Calculated properties

TiN in No. 189 / PBEsol+DMFT / largest lasting moment of a d shell in the paramagnet: 0.184 μB / largest instantaneous moment of a d shell: 1.457 μB / mass enhancement of the quasiparticles: 1.188
MgLaZn2Cd in No. 119 / PET-OMat-S (machine-learned potential) / elastic constant C11: 53.52 GPa / elastic constant C12: 61.60 GPa / elastic constant C13: 37.60 GPa / elastic constant C33: 92.80 GPa / elastic constant C44: 33.11 GPa
ordered Ga0.25Al0.75Sb0.75As0.25 in No. 25 / PET-MAD-S 1.6 (machine-learned potential) / shear modulus (Hill average): 30.34 GPa / Young's modulus (Hill average): 76.62 GPa / highest zone-centre vibration of the computed cell: 344.6 cm⁻¹ / energy of mixing from GaAl3As4 and GaAl3Sb4 in the Pmm2 structure: 28.69 meV/atom / Poisson's ratio (Hill average): 0.263 / Vickers hardness (empirical estimate): 4.582 GPa
ZrRhPdAg in Pmmm / DFT-r2SCAN / lattice constant a: 3.725 Å / lattice constant b: 4.058 Å / lattice constant c: 4.303 Å / density: 10.43 g/cm³ / mean distance to the nearest neighbour: 2.754 Å
Ir2CuAl4 in No. 166, shear strain of +1.5% between the [1-100] and [11-20] directions / DFT-PBEsol (remark: without LO-TO splitting) / highest zone-center phonon frequency: 369 cm-1
1T-ZrTe2 in No. 164, +3% uniaxial deformation along [1-100] / r2SCAN+D3(BJ) (remark: without LO-TO splitting) / highest zone-center phonon frequency: 212 cm-1
CaYCu2Ga4 in No. 38 / DFT-PBEsol / elastic Debye temperature: 362.7 K
MnGa2Al6 in No. 189 / DFT-r2SCAN / lowest optical phonon at the zone centre (negative if imaginary): 88.15 cm⁻¹
SrPdP in No. 187 / DFT-PBEsol / lowest optical phonon at the zone centre (negative if imaginary): 114.7 cm⁻¹
ordered Ga0.4Al0.6N in No. 160 / r2SCAN+D3(BJ)-ATM / mean electronic relative permittivity: 4.683 / long-wavelength refractive index (mean over directions): 2.164 / birefringence (extraordinary less ordinary index): -0.003
Bi4Sb2S3 in No. 164 / DFT (LDA) / bulk modulus: 50 GPa
Ba2AgP in No. 160 / DFT-PBEsol / formation energy: -0.6 eV/atom
4Hb-TaS2, -2.25% (11-20) biaxial strain / HSE03 / density of states within about 0.4 eV of the Fermi level: 0.445 states/eV per atom
ScGeSbTe4 in R3m / DFT (LDA) / elastic constant C33: 61.18 GPa / elastic constant C44: 38.59 GPa / Poisson's ratio (Hill average): 0.237
MgLaAgGe2 in No. 22 / r2SCAN+SOC / volume: 21 Å³/atom
TaCu2 in No. 194 / DFT-HSE06 / volume: 14 Å³/atom